According to r2SCAN, monoclinic BaCaN12 (Pm) (remark: doubtful: the cell and its end members may not have kept one structure) has an excess enthalpy over a mechanical mixture of P21/m BaN6 and P21/m CaN6 of 21.23 meV atom⁻¹.